- reaction HCOOH* + Br* → HCOO* + HBr* on the Mo(110) surface: r2SCAN+rVV10//rev-vdW-DF2 (remark: the same calculation in rev-vdW-DF2 missed its lab check) activation barrier from the separately adsorbed reactants 1.56 eV
- a-InGaZnO₄ (cooling rate 3 K/ps), O atom (bonded to 1 In, 2 Ga and 1 Zn at 1.88 to 2.41 Å), defect-free, quenched sample 8: LAK on r2SCAN geometries (remark: such values missed their lab check; a learned potential made the glass) quadrupole coupling C_Q of ¹⁷O 3.91 MHz
- CH₂CCHC* → CHCCHC* + H* on Al/Ir-terminated IrAl(110): optB88-vdW//rev-vdW-DF2 (remark: not checked against measurements) reaction energy (each species adsorbed separately) -0.10 eV
- oxygen vacancy near the a-HfO₂/a-InGaZn₄O₇ interface, 0.9 Å into the amorphous InGaZn4O7 from interface 2, total charge 0, reaction: the O vacancy + H2 → 2 H on its cations: RPBE (remark: one path at one site in one model; more than one step, with one saddle converged; not checked against measurements) energy of the transition state relative to the neutral site alone and H2 in the gas 1.60 eV
- amorphous SiBCN with 8% H (modelled as Si28B24N54C8H10), reaction B-C + NH3 → B-NH2 + H-C of one molecule with one B-C bond, at one 1.62 Å bond picked as typical, with the attacked B bonded to 2 N and 1 C, and the leaving C to 3 B and 1 Si at angles of 104°, 113° and 133° to the bond: transition-state theory on r2SCAN+rVV10 (remark: not checked against measurements; the glass is a bond-switching model; other bonds change too; this glass's gap and easiest reactions may be those of defects; includes the molecule's move from another atom, where it may react more easily; no tunnelling or back reaction) log10 of the rate constant in s⁻¹ (once the molecule is beside the bond, 400 °C) -8.1, log10 of the rate constant in s⁻¹ (once the molecule is beside the bond, 900 °C) 0.8
- B-doped wurtzite Al₀.₆₇Sc₀.₃₃N with B on 16.7% of cation sites, (0001) film at -3% biaxial strain, one quasi-random Al24Sc16B8N48 cell, single domain: r2SCAN meta-GGA (remark: the same calculation in r2SCAN+rVV10 missed its lab check) piezoelectric constant d33,f of a clamped film (along its normal) 4.49 pm/V
- amorphous In-Ga-Zn oxide (In:Ga:Zn = 1:1:2), O atom (bonded to 2 Ga; to 1 In and 2 Ga without the defect; 3.54 Å from the defect) at an O vacancy (charge 0; the missing O was bonded to 2 In and 2 Zn; nearest metals Zn at 1.7 Å, In at 2.2 Å, In at 2.6 Å, Zn at 3.0 Å and Ga at 3.1 Å): HSE06 on r2SCAN geometries (remark: such values missed their lab check; a learned potential made the glass) quadrupole coupling C_Q of ¹⁷O -4.59 MHz
- α-cristobalite SiO2(101) with 4.9 single silanols per nm², reaction O-SiH(NMe2)2* + H → O-SiH(NMe2)* + HNMe2 (ligand's removal by a hydrogen atom; following O-H* + SiH(NMe2)3 → O-SiH(NMe2)2* + HNMe2; the grafted Si is bonded to one O of the surface), 1.63 nm² cell: r2SCAN+rVV10 (remark: the saddle covers only part of the step) Bader charge of the reacting Si atom at the transition state 3.13 e, Bader charge of the reacting N atom at the transition state -1.40 e, Bader charge of the reacting H atom at the transition state -0.06 e